{"formula": "Fe3Ni5", "sg": "I4/mmm, tetragonal", "xc": "r²SCAN", "site magnetic moment (max.) [μ_B]": 3.14, "saturation magnetic polarisation J_s [T]": 1.64, "spin polarization ratio at the Fermi energy (absolute value) [%]": 50, "E(lowest non-FM order) − E(FM) [meV per magnetic atom]": 57}